First-principles data

BaS8 (C2)
functional: r2SCAN
bulk elastic modulus: 14 GPa

Ag2NiTeO5 (P-1)
functional: r²SCAN+U
ΔH_f: -0.8 eV/atom

Ga5As5H5IBr4 (Pmn2_1)
functional: r²SCAN+rVV10 with independent particles and HSE06's gap, where absorption reaches 1 per μm
absorption onset (α = 1 μm⁻¹): 2.85 eV

Cu2SiO3 (Cmc2_1)
functional: strained cells' stresses (r²SCAN)
longitudinal modulus used as AMSET input: 88 GPa

Ta2NiBe3 (R-3m)
functional: r2SCAN
bulk elastic modulus: 189 GPa

Ag2Cr3Hf4Si3O24 (R32)
functional: r2SCAN
remark: without LO-TO splitting
maximum zone-center phonon frequency (no LO-TO splitting): 1087 cm-1

Fe5Co5Al6Si4 (I-4)
functional: PBEsol
phonon-limited electrical resistivity at 300 K in the lowest-resistivity direction: 3.24 μΩ-cm
ratio of the resistivity along the least conductive direction to that along the most conductive: 1.01
resistivity due to phonon scattering at 77 K, calculated with Ziman's formula: 0.20 μΩ-cm
phonon-limited TCR at 300 K: 0.445 % per K
Drude scattering time τ at 300 K: 138.4 fs
ħω_p (PBEsol): 3.30 eV

Ag2Mg5Cd3I12Br6 (P321), temperature: 300
functional: PET-OMAD, anharmonic (SCPH), static frequency at 300 K, on a structure that the potential relaxed and DFT didn't
static frequency of the lowest-lying zone-centre optic mode at 300 K by SCPH with a machine-learning interatomic potential: 22 cm-1

ThSnN (P4/nmm)
functional: r²SCAN+rVV10
net magnetic moment μ: 0.0 μ_B/atom

SmGaSb2 (C222_1)
functional: r2SCAN
density ρ: 7.34 g/cm^3
energy relative to the most stable decomposition products: 84 meV per atom
total density of states (TDOS) at E_F: 0.21 per eV per atom
measured: density 7.467 g/cm³ (orthorhombic, single crystal, calculated from lattice parameters, X-ray)

MgHg2CdS4 (I-42m)
functional: HSE06
calculated electronic band gap: 1.7 eV

AlTiNbO6 (P4_2nm)
functional: Meep, on r²SCAN with the gap of HSE06
wire-grid polarizer extinction ratio at 193 nm: 25.8 dB
WGP transmittance at 193 nm: 28 %

Zr2Ru4SnGe (P4/mmm)
functional: r²SCAN+rVV10
bulk elastic modulus: 221 GPa

Ca2Cu3Zn8Al6 (R-3m)
functional: PBEsol
net magnetic moment μ: 0.0 μ_B/atom

SrWON2 (Pna2_1)
functional: r²SCANh, of the electrons alone, at long wavelengths
refractive index anisotropy (Δn): 0.387
refractive index: 2.673

CuAu-ordered Ga2AsP (P-4m2)
functional: HSE06
calculated direct band gap: 2.00 eV
measured: GaP0.5As0.5 (alloy, F-43m): smallest direct gap 2.04 eV (polycrystal, 1e+17 carriers per cm³, 300 K, electroreflectance)